fluorinated monoclinic HfO2(-111), with 18.3 F per nm², surface Hf atom (bonded to 3 O and 4 F, and to O of the adsorbate; 2.1 Å below the adsorbate-free surface's top heavy atom) beside intact adsorbed H2O2, coverage 0.76 per nm²
functional: r2SCAN+rVV10
remark: the surface is metastable, as it has a lower form; a bond of the surface opens
minimum Hf–O bond length: 1.96 Å
maximum bond distance r_max(Hf–O): 2.29 Å
minimum Hf–F bond length: 2.04 Å
maximum bond distance r_max(Hf–F): 2.37 Å
distance from surface Hf to the bonded O atom of the adsorbate: 2.33 Å